Computed values

Crystal & Symmetry & Theory & Electron λ_mfp (300 K, r2SCAN) [nm] \\
\hline
Ti3B2C2 & R-3m & phonons alone in r2SCAN, at 300 K & 26.9 \\